Compound, Space group, System, Functional, Remark, Result
KAsO3, "Fd-3m, no. 227", at 16 GPa, PBE, -, lattice parameter a 9.736 Å; ρ 4.664 g/cm3; average nearest-neighbor distance ⟨dNN⟩ 1.973 Å; shortest bond length from As to its first coordination sphere 1.853 Å; d_max from As to its first coordination shell 1.853 Å; ΔV/V0 -9.931 %
AlGa3N4, "Pmm2, no. 25", -, PBE+D3(BJ), doubtful, mh* (harmonic average over directions) 1.508 mₑ
TaWN2, "P3m1, no. 156", -, LDA, -, density of electronic states g(E) within roughly 0.4 eV on either side of the Fermi level 0.377 states/eV per atom
SnSi3O8, "Pmmm, no. 47", -, BLYP, doubtful: it includes the strain energy of another functional's geometry, formation energy -2.12 eV atom⁻¹